DFT results

Calculations on near-interfacial V_O defect with one N atom added, a-SiO₂ on a-InGaZnO₄, model #2 (z = 2.3 Å into amorphous InGaZnO₄, with z = 0 at interface 1) with HISS (remark: one site in one model; includes a wider rearrangement of the stack; the same calculation in HSE06 missed its lab check) yield a +2/+1 trap level above the valence band edge of amorphous InGaZnO₄ of 1.97 eV. With TASK, we obtain for an O vacancy with added H and F near the interface of amorphous Al2O3 on amorphous InGaZnO4 (0.7 Å into the amorphous InGaZnO4 from interface 2) (remark: one site in one model; one charge is only metastable; an unsure charge correction; the same calculation in HSE06 missed its lab check) a +2/+1 trap level above the valence band edge of amorphous InGaZnO₄ of 5.08 eV.